First-principles data

Task: estimate the r2SCAN result for YIn2 (space group Imma).
Answer: volume-normalised absorption cross-section of a small spherical particle in water over 400–700 nm 12 μm²/μm³ and volume-normalised absorption cross-section of a small spherical particle in water over 700–1350 nm 6.0 μm²/μm³

Task: estimate the r2SCAN result for SrSbF5 (space group Pbcm).
Answer: shear modulus 21.1 GPa, Young's modulus E 54.6 GPa, Poisson's ratio ν 0.29, ρ 4.67 g/cc, K 44.2 GPa and elastic anisotropy index Aᵁ 0.72

Task: estimate the r²SCAN+rVV10 result for C6H4Cl2CoN2 (space group Pnma).
Answer: opposite-spin valence band edge below the VBM 0.28 eV and absolute difference between majority- and minority-spin CBM energies 0.53 eV

Q: What does r2SCAN give for Sc2Ti3Ge4 (space group P21/c)?
A: The plasma energy is 2.36 eV, the v_F,rms is 2.40 ×10⁵ m/s, the figure of merit ρ_0λ is 22.5 ×10⁻¹⁶ Ω m², the minimum unscreened plasma frequency is 2.15 eV, the maximum plasma frequency is 2.57 eV and the ρλ product along the best axis is 19.7 ×10⁻¹⁶ Ω m².